{"compound": "Ca5Mg intermetallic", "space_group": "P4/mmm, tetragonal", "method": "PBEsol", "remark": "without LO-TO splitting", "ω_max(Γ) [1/cm]": 196}
{"compound": "scandium silver selenide ScAgSe2", "space_group": "P212121, orthorhombic", "system": "(1 0 0) slab, 4.0 Å thick film", "method": "r2SCAN+D3(BJ)", "valence band maximum below the vacuum level [eV]": 6.01}
{"compound": "barium silver silicide BaAgSi", "space_group": "P63/mmc, hexagonal", "method": "PBEsol", "lowest optical phonon frequency at Γ (imaginary shown as negative) [1/cm]": 59.89}
{"compound": "CaMnCl6", "space_group": "C2", "system": "sheet, 1 layer", "method": "r2SCAN+rVV10", "electron affinity (EA) [eV]": 6.23}
{"compound": "rubidium calcium bromide Rb2CaBr4", "space_group": "C2/m, monoclinic", "method": "HSE06", "theoretical max. energy gap near E_F [eV]": 5.323, "theoretical electronic gap between occupied and empty levels [eV]": 5.323}
{"compound": "zirconium niobium iron phosphide Zr3NbFe4P4", "space_group": "Pm, monoclinic", "method": "PBEsol", "compression modulus [GPa]": 230}
{"compound": "TiO2-II", "space_group": "Pbcn", "system": "Mn substituting for Ti, 1 in 8", "method": "r2SCAN", "unit cell dimension a [Å]": 4.517, "b-axis length [Å]": 5.473, "c lattice constant [Å]": 4.889, "average of the 6 shortest interatomic distances from the doping site [Å]": 1.908, "change in cell volume per atom [%]": -1.464}
{"compound": "Ta2Ir2Au intermetallic", "space_group": "P4/mbm, tetragonal", "system": "neutral Au monovacancy (V_Au), 30 atoms per supercell, pure elements as reference", "method": "PBEsol", "defect formation enthalpy ΔH_f [eV]": 2.16}